Computed values

Formula & Space group & System & Functional & Result \\
\hline
Ni$_5$Co(001) surface & P2/m, no. 10 & 6.0 Å thick layer & DFT (PBEsol) & net spin moment 0.83 Bohr magnetons per atom \\
Cr & Pm-3n & - & DFT (PBEsol) & average DOS within approximately ±0.2 eV of the Fermi level 0.666 states/eV per atom \\